a-GaZnO (Ga:Zn = 5:1), O atom (bonded to 3 Ga at 1.91 to 2.09 Å), quenched structure 8, no defects
functional: HSE06 on r²SCAN geometries
remark: such values missed their lab check; a learned potential made the glass
C_Q (e²qQ/h) of ¹⁷O: 2.63 MHz

amorphous InGaZnO_x (In/Ga/Zn molar ratio 1/1/2), O atom (bonded to 2 In and 2 Zn; 3.62 Å from the defect) at interstitial H (charge +1; as a hydroxyl; nearest metals Zn at 2.4 Å, In at 2.6 Å, In at 2.7 Å, Zn at 2.9 Å and Zn at 3.0 Å)
functional: HSE06 on r²SCAN geometries
remark: such values missed their lab check; a learned potential made the glass
C_Q (e²qQ/h) of ¹⁷O: 1.71 MHz

amorphous InGaZnO_x (In/Ga/Zn molar ratio 1/3/2), O atom (bonded to 1 Ga and 2 Zn; to 1 Ga and 3 Zn without the defect; 2.63 Å from the defect) at an O vacancy holding two H (charge +2; as one H on metal and a hydroxyl; the missing O was bonded to 1 Ga and 3 Zn; nearest metals Zn at 1.8 Å, Zn at 1.9 Å, Ga at 2.2 Å, Zn at 2.9 Å and Ga at 3.3 Å)
functional: HSE06 on r²SCAN geometries
remark: such values missed their lab check; a learned potential made the glass
C_Q (e²qQ/h) of ¹⁷O: 4.91 MHz

amorphous InGaZnO_x (In/Ga/Zn molar ratio 2/3/1), O atom (bonded to 1 In and 2 Ga; 3.93 Å from the defect) at an O vacancy holding two H (charge 0; as two H on metals; the missing O was bonded to 1 In and 2 Ga; nearest metals Ga at 2.0 Å, In at 2.1 Å, Ga at 2.5 Å, In at 3.0 Å and Ga at 3.4 Å)
functional: LAK on r²SCAN geometries
remark: such values missed their lab check; a learned potential made the glass
C_Q (e²qQ/h) of ¹⁷O: 4.95 MHz

amorphous In-Ga-Zn oxide (In:Ga:Zn = 1:4:1), O atom (bonded to 1 In and 2 Ga; to 2 In and 2 Ga without the defect; 3.10 Å from the defect) at an O vacancy (charge 0; the missing O was bonded to 3 Ga; nearest metals Ga at 1.2 Å, Ga at 1.7 Å, Ga at 3.0 Å, Zn at 3.1 Å and Ga at 3.5 Å)
functional: r2SCAN meta-GGA
remark: such values missed their lab check; a learned potential made the glass
C_Q (e²qQ/h) of ¹⁷O: -2.98 MHz
EFG asymmetry parameter η: 0.80

amorphous InGaZnO_x (In/Ga/Zn molar ratio 4/1/1), O atom (bonded to 3 In and 1 Ga; 3.17 Å from the defect) at an O vacancy (charge 0; the missing O was bonded to 2 In and 1 Ga; nearest metals Ga at 1.6 Å, In at 1.8 Å, In at 2.5 Å, In at 3.3 Å and In at 3.5 Å)
functional: r2SCAN meta-GGA
remark: such values missed their lab check; a learned potential made the glass; the sign means little, as η is near 1
C_Q (e²qQ/h) of ¹⁷O: 2.09 MHz
EFG asymmetry parameter η: 0.93

a-Ga₂O₃, O atom (bonded to 3 Ga; 2.92 Å from the defect) at an O vacancy (charge +2; the missing O was bonded to 3 Ga; nearest metals Ga at 1.6 Å, Ga at 2.0 Å, Ga at 2.1 Å, Ga at 3.6 Å and Ga at 3.6 Å)
functional: LAK on r²SCAN geometries
remark: such values missed their lab check; a learned potential made the glass; includes a lasting rearrangement of the glass
C_Q (e²qQ/h) of ¹⁷O: 5.63 MHz

amorphous In-Ga-Zn oxide (In:Ga:Zn = 3:1:1), O atom (neighbours Zn at 1.94 Å (which has 3 O), Zn at 2.10 Å (4 O), In at 2.11 Å (5 O), In at 2.12 Å (5 O); 3.13 Å from the defect) at an O vacancy holding one H (charge +1; as H on metal; the missing O was bonded to 3 In and 1 Zn; nearest metals In at 2.1 Å, In at 2.2 Å, Zn at 2.6 Å, In at 2.7 Å and Zn at 2.9 Å)
functional: r2SCAN meta-GGA
remark: such values missed their lab check; a learned potential made the glass
C_Q (e²qQ/h) of ¹⁷O: -2.31 MHz
EFG asymmetry parameter η: 0.60